First-principles data

Compound & Symmetry & Method & Remark & Formation energy [eV/atom] & observed \\
\hline
C40 VSi$_2$ & P6$_4$22 & DFT (LDA) & - & -0.57 & formation enthalpy = -125.6 kJ/mol (hexagonal) \\
HfGeO$_4$ & Cmmm & DFT-HSE06 & - & -2.66 & - \\
ZrMoSi & P$\bar{6}$2m & DFT-PBEsol & - & -0.69 & - \\
SrAg$_2$Al$_3$ & P6/mmm & DFT (LDA) & - & -0.34 & - \\
VIr$_7$ & Fm$\bar{3}$m & DFT (LDA) & - & -0.23 & - \\
HfV$_2$C$_2$ & R$\bar{3}$m & PET-OMAD-S (machine-learned potential) & - & -0.62 & - \\
MgAg$_2$SiSe$_4$ & I$\bar{4}$2m & PBEsol+D3(BJ)-ATM & - & -0.41 & - \\
K$_2$Li$_4$BiSb & Pmm2 & PBEsol+D3(BJ) & doubtful: it relaxed to a cell whose proportions differ from the given one's by over 8% & -0.57 & - \\